First-principles data

BeO3Zn2 (Imm2, orthorhombic) / r²SCAN / ρ 5.249 g/cm³ / nearest-neighbor distance averaged over all atoms 1.758 Å / a 2.985 Å / cell parameter along the b axis 9.104 Å / c 4.372 Å / mean distance d_avg of the 4 nearest atoms from the O site 1.869 Å
SiSeS (P21) / HSE06+D3 / ρ 2.972 g/cm³ / nearest-neighbor distance averaged over all atoms 2.175 Å / a 6.029 Å / cell parameter along the b axis 8.068 Å / c 6.546 Å / conventional-cell β 102.4 deg; vs experiment: SiSeS (phase not stated): density = 2.63 g/cm³ (orthorhombic, shock-synthesised)
Pd3Pt6Sc2Y (C2/m, monoclinic) / r²SCAN / ρ 14.24 g/cm³ / nearest-neighbor distance averaged over all atoms 2.802 Å / a 9.890 Å / cell parameter along the b axis 5.661 Å / c 6.953 Å / conventional-cell β 90.66 deg
GaO3Sc (P63/mmc, hexagonal) / PBEsol / ρ 4.932 g/cm³ / nearest-neighbor distance averaged over all atoms 1.966 Å / a 3.286 Å / c 11.72 Å / mean distance d_avg of the 6 nearest atoms from the Sc site 2.134 Å
ordered Sn0.25Si0.5Ge0.25 (Cm, monoclinic) / r²SCAN / ρ 4.269 g/cm³ / nearest-neighbor distance averaged over all atoms 2.445 Å / a 13.51 Å / cell parameter along the b axis 4.074 Å / c 7.103 Å / conventional-cell β 99.90 deg
ordered In0.25Al0.5Ga0.25P0.5Sb0.5 (Pm, monoclinic) / r²SCAN / ρ 4.363 g/cm³ / nearest-neighbor distance averaged over all atoms 2.474 Å / a 6.853 Å / cell parameter along the b axis 4.181 Å / c 7.225 Å / conventional-cell β 90.16 deg
CaO16W4Zn3 (P2, monoclinic) / r²SCAN / ρ 7.414 g/cm³ / nearest-neighbor distance averaged over all atoms 1.875 Å / a 6.833 Å / cell parameter along the b axis 5.775 Å / c 6.973 Å / conventional-cell β 92.14 deg
BeCd2Se8Zn5 (R3m, rhombohedral) / HSE06 / ρ 5.206 g/cm³ / nearest-neighbor distance averaged over all atoms 2.444 Å / a 4.051 Å / c 80.27 Å / mean distance d_avg of the 4 nearest atoms from the Se site 2.494 Å